Computed values

Task: estimate the B2GP-PLYP-D3(BJ)//ωB97X-D3(BJ) result for gaseous Sb(NHMe)3 (name: tris(methylamido)antimony) (remark: not checked against measurements; the ion is at best metastable).
Answer: EA (adiabatic) -0.40 eV and VDE (anion) 0.70 eV

Q: What does CCSD(T)//ωB97X-D3(BJ) give for gaseous CrO3 (name: chromium trioxide) (remark: a large triples correction; spin-contaminated)?
A: The EA (adiabatic) is 3.56 eV.

Task: estimate the ωB97M-V//ωB97X-D3(BJ) result for gaseous BCl2(NC4H8) (name: dichloro(pyrrolidino)borane) (remark: not checked against measurements; the ion is at best metastable; a dipole-bound anion wouldn't show in this basis).
Answer: EA (adiabatic) -0.72 eV

Task: estimate the ωB97M-V//ωB97X-D3(BJ) result for gaseous RuH(iPr-amd)(CO) (name: carbonyl(N,N'-diisopropylacetamidinato)hydridoruthenium) (remark: not checked against measurements).
Answer: EA (adiabatic) 1.44 eV